Calculated properties

According to PBE0-D3(BJ)//ωB97X-D3(BJ), dissociative electron attachment to gas-phase SbH2(SH) forming SH⁻ and SbH2 (remark: not checked against measurements) has a 0 K thermochemical threshold energy of 0.33 eV.